Computed values

Formula	System	Functional	Remark	Result
low-cristobalite SiO2 (101) facet carrying trimethylsilyloxy groups at 2.4/nm² and OH at 2.4/nm²	Ti atom (bonded to 4 Br, and to O of the surface) of intact adsorbed TiBr4, surface concentration Γ = 0.61 nm⁻²	r2SCAN ΔSCF on r2SCAN+rVV10 geometries	not checked against measurements; one of several forms of this termination; less sure, as electrons probably drifted into a level that the hole pulls down; less sure for a transition metal in a compound	Ti 2p3/2 BE shift from Ti with 4 bonded Br neighbors in TiBr4 vapor -1.50 eV; core-hole screening part of the Ti 2p3/2 CLS relative to Ti coordinated to 4 Br in an isolated TiBr4 molecule -1.03 eV
monoclinic HfO2	complex formed by a C substitutional on O and a Si substitutional on Hf, on O bonded to 3 Hf at 2.08 Å on average, magnetization 1 μB per cell at charge +3 and 0 μB per cell at charge +2	DD-r2SCAN	it has rearranged away from the named sites; such values missed their lab check	photon energy of vertical emission on electron capture at charge +3, if radiative 1.96 eV; vertical photoionisation energy for electron release from charge state +2 4.93 eV